Computed values

Calculations on MoLiO2 in P-1, triclinic (temperature: 900, bands: hse06, carriers: holes, doping: 19) with AMSET without the carriers' screening of phonons (r2SCAN's bands fitted to HSE06's, with spin-orbit coupling) yield a hole mobility at 900 K (AMSET) of 1 cm²/Vs, a μ_h (AMSET, 900 K, second-best axis) of 0.0 cm²/Vs, a POP share of the total hole scattering rate at 900 K (pure crystal) of 93 %, a polar optical phonon scattering rate of holes in the pure crystal at 900 K of 522.6 per ps, a μ_p from AMSET at 900 K and 10¹⁹ holes/cm³ of 1 cm²/Vs and a p-type conductivity at p = 10¹⁹ cm⁻³ and 900 K (AMSET) of 1 S/cm.
With AMSET without the carriers' screening of phonons (r2SCAN's bands fitted to HSE06's, with spin-orbit coupling), we obtain for Ga2In2AuAg3Te8 in P-4, tetragonal (temperature: 900, bands: hse06, carriers: holes, doping: 19) a hole mobility at 900 K (AMSET) of 29 cm²/Vs, a μ_h (AMSET, 900 K, second-best axis) of 29 cm²/Vs, a POP share of the total hole scattering rate at 900 K (pure crystal) of 89 %, a polar optical phonon scattering rate of holes in the pure crystal at 900 K of 96.6 per ps, a μ_p from AMSET at 900 K and 10¹⁹ holes/cm³ of 25 cm²/Vs and a p-type conductivity at p = 10¹⁹ cm⁻³ and 900 K (AMSET) of 41 S/cm.
With AMSET without the carriers' screening of phonons (r2SCAN's bands fitted to HSE06's, with spin-orbit coupling), we obtain for GaCsP2 in Cmme, orthorhombic a hole mobility at 900 K (AMSET) of 4 cm²/Vs, an AMSET power factor S²σ at optimal hole doping at 900 K of 10.2 μW/(cm K²), a thermoelectric power from AMSET for 10¹⁹ holes/cm³ at 900 K of 504 μV K⁻¹, a peak p-type ZT at 900 K with an assumed lattice thermal conductivity of 0.59, a μ_h (AMSET, 900 K, second-best axis) of 2 cm²/Vs and a polar optical phonon scattering rate of holes in the pure crystal at 900 K of 419.5 per ps.
With AMSET without the carriers' screening of phonons (r2SCAN's bands fitted to HSE06's, with spin-orbit coupling), we obtain for GaSe3 in P-1, triclinic (temperature: 900, bands: hse06, carriers: holes, doping: 19) a hole mobility at 900 K (AMSET) of 3 cm²/Vs, a μ_h (AMSET, 900 K, second-best axis) of 1 cm²/Vs, a POP share of the total hole scattering rate at 900 K (pure crystal) of 81 %, a polar optical phonon scattering rate of holes in the pure crystal at 900 K of 294.0 per ps, a μ_p from AMSET at 900 K and 10¹⁹ holes/cm³ of 3 cm²/Vs and a p-type conductivity at p = 10¹⁹ cm⁻³ and 900 K (AMSET) of 4 S/cm.
With AMSET without the carriers' screening of phonons (r2SCAN's bands fitted to HSE06's, with spin-orbit coupling), we obtain for antiperovskite AuK3O (temperature: 900, bands: hse06, carriers: holes, doping: 19) a hole mobility at 900 K (AMSET) of 0.0 cm²/Vs, a μ_h (AMSET, 900 K, second-best axis) of 0.0 cm²/Vs, a POP share of the total hole scattering rate at 900 K (pure crystal) of 95 %, a polar optical phonon scattering rate of holes in the pure crystal at 900 K of 1822.9 per ps, a μ_p from AMSET at 900 K and 10¹⁹ holes/cm³ of 0.0 cm²/Vs and a p-type conductivity at p = 10¹⁹ cm⁻³ and 900 K (AMSET) of 1 S/cm.
With AMSET, without screening, in r2SCAN with spin-orbit coupling, we obtain for Nb3LaS6 in P6322, hexagonal (temperature: 900, carriers: holes, doping: 19) a hole mobility at 900 K (AMSET) of 12 cm²/Vs, a thermoelectric power from AMSET for 10¹⁹ holes/cm³ at 900 K of 473 μV K⁻¹ and an AMSET power factor S²σ at optimal hole doping at 900 K of 18.5 μW/(cm K²).
With AMSET without the carriers' screening of phonons (r2SCAN's bands fitted to HSE06's, with spin-orbit coupling), we obtain for Cu2BeGeS4 in I-42m a hole mobility at 900 K (AMSET) of 16 cm²/Vs, an AMSET power factor S²σ at optimal hole doping at 900 K of 22.8 μW/(cm K²), a thermoelectric power from AMSET for 10¹⁹ holes/cm³ at 900 K of 495 μV K⁻¹, a peak p-type ZT at 900 K with an assumed lattice thermal conductivity of 1.13, a μ_h (AMSET, 900 K, second-best axis) of 15 cm²/Vs and a polar optical phonon scattering rate of holes in the pure crystal at 900 K of 115.4 per ps.
With AMSET without the carriers' screening of phonons (r2SCAN's bands fitted to HSE06's, with spin-orbit coupling), we obtain for InY3Te6 in Cmc21, orthorhombic (temperature: 900, bands: hse06, carriers: holes, doping: 19) a hole mobility at 900 K (AMSET) of 9 cm²/Vs, a μ_h (AMSET, 900 K, second-best axis) of 6 cm²/Vs, a POP share of the total hole scattering rate at 900 K (pure crystal) of 94 %, a polar optical phonon scattering rate of holes in the pure crystal at 900 K of 239.3 per ps, a μ_p from AMSET at 900 K and 10¹⁹ holes/cm³ of 8 cm²/Vs and a p-type conductivity at p = 10¹⁹ cm⁻³ and 900 K (AMSET) of 13 S/cm.